Crystal, Symmetry, Functional, E_f [eV atom⁻¹], measured
wurtzite indium arsenide, -, PET-MAD-S 1.6 (machine-learned potential), -0.37, InAs (F-43m): formation enthalpy = -58.6 kJ/mol (298 K)
C2 Hf1 Si1, "Cm, no. 8", SevenNet-0 (machine-learned potential), -0.28, -
Hf1 O8 Si1 Zr2, "Pmm2, no. 25", SevenNet-0+D3(BJ) (machine-learned potential), -3.02, -
PbSi4C3Ge2, R3m, rev-vdW-DF2, 0.13, -